{"compound": "Zr2CsBTe2", "space_group": "P-3m1", "method": "r2SCAN+rVV10", "D_calc [g/cm^3]": 6.30, "energy above the convex hull of competing phases [meV/atom]": 196, "cohesive energy [eV atom⁻¹]": 4.93, "N(EF) [per eV per atom]": 0.23}
{"compound": "Zn7Cd4Mg4GeSe16", "space_group": "I-4", "method": "HSEsol", "theoretical band-gap energy (incl. SOC) [eV]": 0.88, "D_calc [g/cm^3]": 4.85, "energy above the convex hull of competing phases [meV/atom]": 56}
{"compound": "In2Bi2Se5", "space_group": "P-3m1", "method": "r2SCAN+rVV10", "incompressibility [GPa]": 40}
{"compound": "Al8AuBi23O48", "space_group": "Pm", "method": "r2SCANh", "E_form [eV atom⁻¹]": -1.65}
{"compound": "CsSc16Hf6Te36", "space_group": "P2/m", "method": "r2SCAN+rVV10", "E_form [eV atom⁻¹]": -1.29}
{"compound": "RhPtLiO4", "space_group": "P4122", "method": "r2SCAN", "V/N [Å3/atom]": 11.3}
{"compound": "WSi2", "space_group": "C2/c", "system": "(11-2) surface", "method": "r2SCAN", "surface energy γ [J m-2]": 2.15}
{"compound": "AlBe3CuO5", "space_group": "R3m", "method": "r2SCAN", "V/N [Å3/atom]": 8.0}
{"compound": "SnNi2Br6", "space_group": "P-31c", "method": "r2SCAN+rVV10", "V/N [Å3/atom]": 27.5}
{"compound": "Cs8S4H7Se3F", "space_group": "Pm", "method": "r2SCAN+rVV10", "E_form [eV atom⁻¹]": -1.08}
{"compound": "MoBaO3", "space_group": "P4/mmm", "method": "r2SCAN+U", "total magnetic moment per atom [Bohr magnetons per atom]": 0.00}
{"compound": "TiLaClF6", "space_group": "P4/nmm", "method": "r2SCAN", "V/N [Å3/atom]": 15.7}
{"compound": "UTlO3", "space_group": "Pm-3m", "method": "r2SCAN", "D_calc [g/cm^3]": 10.04, "energy above the convex hull of competing phases [meV/atom]": -59, "cohesive energy [eV atom⁻¹]": 5.98}
{"compound": "CaBi4O9", "space_group": "P2/c", "method": "r2SCAN", "G [GPa]": 42, "E-modulus [GPa]": 108}
{"compound": "NaBiS2", "space_group": "I41/amd", "method": "r2SCAN+rVV10", "E_form [eV atom⁻¹]": -0.88}
{"compound": "Tl2MgO4", "space_group": "P4122", "system": "(100) surface", "method": "r2SCAN", "remark": "may be polar", "surface energy γ [J m-2]": 1.14}
{"compound": "RbHTe2O6F2", "space_group": "P1", "system": "(010) surface", "method": "r2SCAN+rVV10", "surface energy γ [J m-2]": 0.29}
{"compound": "CoP", "space_group": "P21/c", "method": "r2SCAN", "incompressibility [GPa]": 195}
{"compound": "TcSn16Zr6CeO48(10-11) surface", "space_group": "P3", "method": "r2SCAN", "remark": "may be polar", "surface energy γ [J m-2]": 1.19}
{"compound": "Ga3La2", "space_group": "Cmcm", "system": "N at an interstitial site", "method": "r2SCAN", "remark": "in a cell of 20 atoms", "binding energy of a single interstitial N atom [eV]": 1.75, "ΔV on adding one N atom [Å^3]": 6.4}
{"compound": "SrCs2Sb4O12", "space_group": "R-3", "method": "r2SCAN+rVV10", "V/N [Å3/atom]": 16.8}
{"compound": "NbCo6Sn3", "space_group": "P63/m", "method": "r2SCAN", "E_form [eV atom⁻¹]": 0.16}
{"compound": "SnBeCu2Se4", "space_group": "I-4", "method": "r2SCAN+rVV10", "incompressibility [GPa]": 71}
{"compound": "OsSbSe", "space_group": "P21/c", "method": "HSE06", "theoretical bandgap energy [eV]": 1.81}